{"compound": "zeta-niobium(V) oxide", "system": "F interstitial (F(i))", "method": "DFT (r2SCAN)", "remark": "the spin is unsure; a lower state may be missing; the guest may have taken a host atom's site", "μ_F in the PAW sphere at defect charge state q = +2 [μ_B]": 0.00}